Pb2O3 [Pnma, #62], (001)-oriented surface, 5.9 Å thin film by HSE06 hybrid DFT -> ionization energy 5.90 eV
HgScRbBr6 [P312, #149], (11-20)-oriented surface, 7.1 Å thin film by HSE06 hybrid DFT -> ionization energy 7.87 eV
GeSiO4 [Cmmm], (010) surface, 6.1 Å film by r2SCAN+D3(BJ)-ATM -> ionization energy 8.33 eV
Pt2ZrSe4Te2 [Cm, #8], ultrathin sheet, 1 ML by DFT-LDA (remark: doubtful) -> ionization energy 4.94 eV
β-B2O3 [Cmc21], (010) surface, 9.2 Å film by HISS -> ionization energy 10.00 eV
K3F2Br [Immm, #71], (100)-oriented surface, 6.4 Å thin film by r2SCAN meta-GGA -> ionization energy 4.93 eV
PtSrTeO6 [P312, #149], (11-20)-oriented surface, 10.5 Å thin film by DFT (PBEsol) -> ionization energy 5.91 eV
AgCs2Cl [Cmcm, #63], (001)-oriented surface, 9.8 Å thin film by r2SCAN meta-GGA -> ionization energy 2.01 eV
MnS2O6F2 [P-3, #147], ultrathin sheet, 2-layer slab by r2SCAN+rVV10 -> ionization energy 6.49 eV
scheelite VScO4, (001)-oriented surface, 5.3 Å thin film by r2SCAN meta-GGA -> ionization energy 8.18 eV
Bi2SrO4 [R-3m, #166], ultrathin sheet, 2-layer slab by rev-vdW-DF2 -> ionization energy 4.69 eV
SrGeF [R-3m, #166], (11-20)-oriented surface, 4.1 Å thin film by r2SCAN meta-GGA -> ionization energy 3.45 eV
GaIn3Se3S, point defect Zn_Ga (next to 1 In, 1 S and 2 Se) in a sheet, 1 out of 4 by DFT (PBEsol) -> ionization energy 5.68 eV
SiSe [Cmc21], sheet, 3 layers by DFT-LDA -> ionization energy 4.64 eV
NiMnS4 [C2/m, #12], ultrathin sheet, 2-layer slab by HSE06 hybrid DFT -> ionization energy 6.01 eV
Zn2SeTe [Cm], (010) surface, 4.1 Å film by SG4 -> ionization energy 5.51 eV
TaO2I [Cmcm, #63], ultrathin sheet, 2-layer slab by SCAN -> ionization energy 5.77 eV
Ga3In2N3As2 [Cm, #8], (010)-oriented surface, 3.6 Å thin film by HSE06 hybrid DFT -> ionization energy 5.77 eV
SnHf2S4Se2 [Cm, #8], ultrathin sheet, 2-layer slab by DFT-LDA (remark: doubtful) -> ionization energy 6.13 eV
RbSnCl3 [P21/m], (100) surface, 10.9 Å film by rSCAN -> ionization energy 6.24 eV
HfBaS3 [R-3c, #167], (10-10)-oriented surface, 6.1 Å thin film by vdW-DF-C09 -> ionization energy 5.45 eV
Sr2NF [Fd-3m, #227], (001)-oriented surface, 5.3 Å thin film by r2SCAN meta-GGA -> ionization energy 2.32 eV
Sn2Pb3SeTe4 [Imm2, #44], (100)-oriented surface, 8.9 Å thin film by r2SCAN+rVV10 -> ionization energy 4.55 eV
ZrSSe [Pmn21], sheet, 1 layer by r2SCAN+D3(BJ) -> ionization energy 6.27 eV
SnGe [P6_3/mmc, #194], (0001)-oriented surface, 21.2 Å thick hydrogen-passivated film by r2SCAN meta-GGA -> ionization energy 4.49 eV
GaInSe2 [Pmm2, #25], ultrathin sheet, 2-layer slab by HSE06+D3 -> ionization energy 6.09 eV
ZnMgSi2O6 [C2/c, #15], (001)-oriented surface, 9.9 Å thin film by r2SCAN+rVV10 -> ionization energy 6.75 eV
Ga4HgAs4S [R3m, #160], (11-20)-oriented surface, 8.0 Å thin film by r2SCAN+rVV10 -> ionization energy 5.46 eV
AgBaAsTe3 [P2_1/m, #11], (110)-oriented surface, 3.9 Å thin film by rev-vdW-DF2 -> ionization energy 4.80 eV
CaTlI3 [P21/m], sheet, 1 layer by r2SCAN+rVV10 -> ionization energy 6.20 eV
PbMgSSe [P-6m2, #187], (11-20)-oriented surface, 6.0 Å thin film by HSE06 hybrid DFT -> ionization energy 5.27 eV
AuKCl2 [C2/m, #12], (010)-oriented surface, 14.8 Å thin film by HSE06 hybrid DFT -> ionization energy 6.91 eV